Task: estimate the HSE06 result for the O<sub>i</sub>–H<sub>i</sub> center in baddeleyite (zirconia) (charge 0, spin 1/2, about C1 symmetry, nucleus: Zr with 7 O at 2.04 to 2.30 Å, 2.22 Å from the atom with the most spin) (remark: this charge is never the stable one; the isotropic part is numerically unsure by about 3 MHz; the isotropic part lacks core polarization).
Answer: ⁹¹Zr hyperfine interaction tensor eigenvalue closest to zero 7.03 MHz, intermediate-magnitude principal value of the ⁹¹Zr hyperfine tensor 7.51 MHz and zirconium-91 principal hyperfine coupling (largest in magnitude) 8.77 MHz

Q: What does HSE06 give for the O<sub>i</sub>–O<sub>i</sub> center in ordered Hf<sub>0.5</sub>Zr<sub>0.5</sub>O<sub>2</sub> (Pc) (polar orthorhombic phase, Hf and Zr in alternate (001) planes, charge +1, spin 1/2, about C1 symmetry, nucleus: Zr with 7 O at 2.04 to 2.25 Å, 2.18 Å from the atom with the most spin) (remark: this charge is never the stable one; the isotropic part is numerically unsure by about 3 MHz; the isotropic part lacks core polarization)?
A: The ⁹¹Zr hyperfine interaction tensor eigenvalue closest to zero is 0.85 MHz, the intermediate-magnitude principal value of the ⁹¹Zr hyperfine tensor is 2.61 MHz and the zirconium-91 principal hyperfine coupling (largest in magnitude) is 3.36 MHz.

Task: estimate the HSE06 result for a vacancy of Si in ZrSiO4 (I41/amd) (charge -1, spin 1/2, about C1 symmetry, nucleus: Zr with 8 O at 1.95 to 2.37 Å, 4.3 Å from the atom with the most spin) (remark: the state is in doubt; the isotropic part is numerically unsure by about 3 MHz; the isotropic part lacks core polarization).
Answer: ⁹¹Zr hyperfine interaction tensor eigenvalue closest to zero -2.89 MHz, intermediate-magnitude principal value of the ⁹¹Zr hyperfine tensor -3.02 MHz and zirconium-91 principal hyperfine coupling (largest in magnitude) -4.62 MHz